First-principles data

1. monoclinic NiMgO2 (C2/m): DFT-PBE (remark: doubtful) unit cell dimension a 15.49 Å, length of lattice vector b 2.994 Å, lattice parameter c 5.145 Å
2. trigonal Li2RbH3 (P-3m1): DFT-PBE unit cell dimension a 3.339 Å, lattice parameter c 8.429 Å
3. monoclinic MoZr3Hf2N6 (Pm): DFT-PBEsol unit cell dimension a 3.093 Å, length of lattice vector b 5.466 Å, lattice parameter c 8.154 Å
4. tetragonal Al5NiCo4 (P4/m): DFT-PBE unit cell dimension a 6.406 Å, lattice parameter c 2.856 Å
5. WCrSi4 (C2/m), Co substituting for Cr, 1 in 6: DFT-PBEsol unit cell dimension a 8.264 Å, length of lattice vector b 3.160 Å, lattice parameter c 6.225 Å, average distance from the impurity site to the 10 nearest atoms 2.535 Å, relative variation of the volume per atom 0.004 %
6. orthorhombic NiFeF4 (Cmmm): DFT-PBEsol unit cell dimension a 6.639 Å, length of lattice vector b 6.745 Å, lattice parameter c 3.094 Å, ρ_calc 4.568 g/cm^3, nearest-neighbor distance averaged over all atoms 2.006 Å, minimum nearest-neighbour distance 2.000 Å
7. monoclinic RbGeBrI2 (Cm): DFT-PBEsol unit cell dimension a 8.259 Å, length of lattice vector b 8.252 Å, lattice parameter c 5.498 Å, ρ_calc 4.359 g/cm^3, nearest-neighbor distance averaged over all atoms 2.956 Å, ⟨d_NN⟩ for Br 2.535 Å
8. rhombohedral InPd (R-3m), Sn atom occupying an In lattice site, 1 of 16 replaced: DFT-PBEsol unit cell dimension a 3.111 Å, lattice parameter c 12.73 Å, average distance from the impurity site to the 12 nearest atoms 2.945 Å, relative variation of the volume per atom 0.147 %
9. orthorhombic MoTaC2 (Imm2), W atom occupying a Ta lattice site, with 12.5% tungsten: DFT-r2SCAN unit cell dimension a 2.960 Å, length of lattice vector b 5.705 Å, lattice parameter c 5.156 Å, average distance from the impurity site to the 6 nearest atoms 2.206 Å, relative variation of the volume per atom -0.642 %
10. TaNbWC3 (Imm2): DFT-PBE unit cell dimension a 3.135 Å, length of lattice vector b 4.439 Å, lattice parameter c 9.438 Å, ρ_calc 12.48 g/cm^3, nearest-neighbor distance averaged over all atoms 2.210 Å, minimum nearest-neighbour distance 2.202 Å
11. calcite-type FeBO3, In atom occupying a Fe lattice site, 1 of 8 replaced: DFT-PBEsol unit cell dimension a 4.649 Å, lattice parameter c 14.49 Å, average distance from the impurity site to the 6 nearest atoms 2.138 Å, relative variation of the volume per atom 2.796 %
12. Ag, (0001) slab, approximately 12 Å thick: DFT-PBEsol unit cell dimension a 2.869 Å, nearest-neighbor distance averaged over all atoms 2.857 Å, distance between the outermost atomic planes 9.315 Å
13. TiWSi4 (F222): DFT-PBEsol unit cell dimension a 4.654 Å, length of lattice vector b 8.203 Å, lattice parameter c 8.537 Å
14. trigonal ZrTi2CN2 (P3m1): DFT-PBEsol unit cell dimension a 3.090 Å, lattice parameter c 7.535 Å, ρ_calc 6.048 g/cm^3, nearest-neighbor distance averaged over all atoms 2.154 Å, minimum nearest-neighbour distance 2.127 Å
15. monoclinic SnGe2Si3N8 (Pm): DFT-PBEsol unit cell dimension a 7.867 Å, length of lattice vector b 3.045 Å, lattice parameter c 7.996 Å
16. orthorhombic GeSi5 (Pmma), B atom occupying a Si lattice site (site 2 of 5), 1 of 40 replaced: DFT-PBEsol unit cell dimension a 3.848 Å, length of lattice vector b 3.840 Å, lattice parameter c 16.38 Å, average distance from the impurity site to the 4 nearest atoms 2.094 Å, relative variation of the volume per atom -1.851 %